When Al(CH3)2Cp adsorbed on Al/Co-terminated CoAl(110) is calculated with RPBE//rev-vdW-DF2 (remark: the same calculation in rev-vdW-DF2 missed its lab check; some starts fell apart, so it may be short-lived), the formation energy (against Al(CH3)2Cp(g)) is 0.13 eV and the formation energy (against Al(s), CH4(g) and H2(g)) is 7.94 eV.
We ran rev-vdW-DF2 on SiHF2* on Mo(110) (remark: this method missed its lab check) and found that its formation energy (against HF(g), SiH4(g) and H2(g)) is -4.09 eV.
We ran RPBE//rev-vdW-DF2 on SiCl(CH3)2* on W(110) (remark: the same calculation in rev-vdW-DF2 missed its lab check; some starts fell apart, so it may be short-lived) and found that its formation energy (against CH4(g), SiH4(g), HCl(g) and H2(g)) is -0.70 eV.
We ran HSE06 (relaxed in HSE06) on the peroxide state of self-trapped holes (charge +2) in amorphous In-Zn oxide with cation ratio In:Zn = 1:1 (on atoms within a few Å of an O site at the top of the valence band, originally bonded to Zn at 2.00 Å, In at 2.09 Å, Zn at 2.09 Å, In at 2.17 Å, Fermi level at the conduction band minimum, against the perfect film) (remark: a learned potential made the glass; not checked against measurements, and a related check on crystals missed; one site in one model) and found that its formation energy (charge +2) is 1.82 eV.
We ran DFT-r2SCAN on the O-site Cl dopant in a-InGaZnO4 (270 K/ps quench) (at an O site originally bonded to Ga at 1.82 Å, Ga at 1.84 Å, In at 2.31 Å, Fermi level at the conduction band minimum, against ½Cl2 and ½O2) (remark: a learned potential made the glass; not checked against measurements; one site in one model; may include the glass's own relaxation) and found that its formation energy (charge +1) is 2.25 eV.
When CH2C(O)CHN(CH2)CH2O* on Cu(111) is calculated with RPBE//rev-vdW-DF2 (remark: the same calculation in rev-vdW-DF2 missed its lab check), the formation energy (against CH4(g), H2O(g), NH3(g) and H2(g)) is 10.21 eV.
We ran RPBE//rev-vdW-DF2 on the CH2CH adsorbate on (021)-oriented C49 TiSi2 terminated by its Si plane (lattice constants a < c < b) (remark: the same calculation in rev-vdW-DF2 missed its lab check) and found that its formation energy (against CH4(g) and H2(g)) is 2.26 eV.
When Ta(N(CH3)2)3(NH3) adsorbed on N-terminated ε-TaN(10-11) is calculated with RPBE//rev-vdW-DF2 (remark: the same calculation in rev-vdW-DF2 missed its lab check), the formation energy (against Ta(s), CH4(g), NH3(g) and H2(g)) is 5.21 eV.
We ran optB88-vdW//rev-vdW-DF2 on cyclo[CH2CHCHCHCHCHCHCH] adsorbate on the Si-terminated PtSi(011) facet (axes b < a < c) (remark: the same calculation in rev-vdW-DF2 missed its lab check) and found that its formation energy (against CH4(g) and H2(g)) is 7.50 eV.
When CH3CCHC adsorbed on Co(0001) is calculated with rev-vdW-DF2 (remark: this method missed its lab check), the formation energy (against CH4(g) and H2(g)) is 4.00 eV.
When CHCCH adsorbed on the (111) face of NiSi terminated by both nickel and silicon and already bearing 10.4 silicon adatoms per square nanometer (1.16 nm² cell) is calculated with optB88-vdW//rev-vdW-DF2 (remark: the same calculation in rev-vdW-DF2 missed its lab check on clean surfaces; the surface itself rearranges), the formation energy (against CH4(g) and H2(g)) is 3.24 eV and the change in adsorption energy from the clean surface (positive if weaker) is -0.05 eV.
We ran DFT-r2SCAN on O vacancy near the amorphous HfO2/amorphous InGaZnO4 interface (1.4 Å into the amorphous InGaZnO4 from interface 1, at a site bonded to 1 Ga + 2 Zn, Fermi level at the VBM of amorphous InGaZnO4, against O2 molecules) (remark: one site in one model; includes a wider rearrangement of the stack; the carrier is trapped on other atoms nearby; not converged with the cell's size; not checked against measurements) and found that its formation energy (charge +1) is 1.98 eV and its formation energy (charge 0) is 2.52 eV.
When RuCl(CO)2* on Ru(0001) is calculated with r²SCAN+rVV10//rev-vdW-DF2 (remark: the same calculation in rev-vdW-DF2 missed its lab check), the formation energy (against Ru(s), CH4(g), H2O(g), HCl(g) and H2(g)) is 1.72 eV.
When adsorbed CHCHC on the Ni-terminated (100) surface of δ-Ni2Si (axis convention b < a < c) is calculated with optB88-vdW//rev-vdW-DF2 (remark: the same calculation in rev-vdW-DF2 missed its lab check), the formation energy (against CH4(g) and H2(g)) is 3.76 eV.
When an O vacancy near the monoclinic-HfO2(001)/amorphous-SiO2 interface (2.0 Å into the amorphous SiO2 from interface 1, at a site bonded to 2 Si, Fermi level at the VBM of monoclinic HfO2, against O2 molecules) is calculated with DFT-HSE06 (remark: one site in one model; not checked against measurements), the formation energy (charge +2) is -2.87 eV and the formation energy (charge +1) is 1.40 eV.
We ran r²SCAN+rVV10//rev-vdW-DF2 on OH adsorbed on Ir(111) (remark: the same calculation in rev-vdW-DF2 missed its lab check) and found that its formation energy (against H2O(g) and H2(g)) is 0.10 eV.